First-principles data

With optPBE-vdW, we obtain for a nanosheet of ordered Hf0.5Ti0.5Se2 (C2/m, no. 12) (layer count 2) an average DOS within approximately ±0.2 eV of the Fermi level of 0.178 states/eV per atom. With HSE12s, we obtain for the (110) surface of Ni8Sb (I4/mmm, no. 139) (10.6-Å-thick slab) an average DOS within approximately ±0.2 eV of the Fermi level of 0.227 states/eV per atom, a spin polarisation near the Fermi level of 15.31 % and a maximum local spin moment of 1.116 μB. With r2SCAN+SOC, we obtain for the (101) surface of TaRu3Ge2 (P4/mmm, no. 123) (11.4-Å-thick slab) an average DOS within approximately ±0.2 eV of the Fermi level of 0.468 states/eV per atom. Calculations on the (100) surface of MnAl3 (P42/mnm, no. 136) (9.3-Å-thick slab) with DFT-PBEsol yield an average DOS within approximately ±0.2 eV of the Fermi level of 0.527 states/eV per atom, a spin polarisation near the Fermi level of -2.96 % and a maximum local spin moment of 2.576 μB. Calculations on the (10-10) surface of CePd2In (P63/mmc, no. 194) (4.0-Å-thick slab) with mBEEF yield an average DOS within approximately ±0.2 eV of the Fermi level of 0.944 states/eV per atom, a spin polarisation near the Fermi level of 32.95 % and a maximum local spin moment of 1.083 μB. Calculations on Hf2TaRu (P4/mmm, no. 123) with rVV10 yield an average DOS within approximately ±0.2 eV of the Fermi level of 0.883 states/eV per atom and an average electron speed at the Fermi level of 4.395 10⁵ m/s. Calculations on the (100) surface of Ba3Pd2Ga2 (Immm, no. 71) (4.3-Å-thick slab) with DFT-r2SCAN yield an average DOS within approximately ±0.2 eV of the Fermi level of 0.708 states/eV per atom. Calculations on NbCuSe2 (P63mc) with BEEF-vdW yield an average DOS within approximately ±0.2 eV of the Fermi level of 0.067 states/eV per atom. With DFT-HSE06, we obtain for the (100) surface of Pt3Au2Cu4 (C2/m, no. 12) (8.0-Å-thick slab) an average DOS within approximately ±0.2 eV of the Fermi level of 0.282 states/eV per atom. With DFT-HSE06, we obtain for the (001) surface of Ta3W2C5 (Immm) (15.5 Å film) an average DOS within approximately ±0.2 eV of the Fermi level of 0.298 states/eV per atom. With DFT-PBEsol, we obtain for Cu8P (I4/mmm) an average DOS within approximately ±0.2 eV of the Fermi level of 0.323 states/eV per atom. With DFT-r2SCAN, we obtain for the (0001) surface of Ir (P63/mmc) (4.4 Å film) an average DOS within approximately ±0.2 eV of the Fermi level of 1.413 states/eV per atom. With DFT-PBEsol, we obtain for the (110) surface of IrGe2 (Fm-3m, no. 225) (12.5-Å-thick slab) (remark: doubtful) an average DOS within approximately ±0.2 eV of the Fermi level of 0.381 states/eV per atom. Calculations on a (11-20) film of IrRhZn4Si2 (about 8 Å thick, with Co for the outermost Ir) with vdW-DF-C09 yield an average DOS within approximately ±0.2 eV of the Fermi level of 0.358 states/eV per atom. With DFT-r2SCAN, we obtain for the (11-20) surface of Y2AsSb (P63/mmc) (10.4 Å film) an average DOS within approximately ±0.2 eV of the Fermi level of 0.174 states/eV per atom. Calculations on the (100) surface of SrCuGa2Al (I-4m2) (4.2 Å film) with DFT-r2SCAN yield an average DOS within approximately ±0.2 eV of the Fermi level of 0.536 states/eV per atom.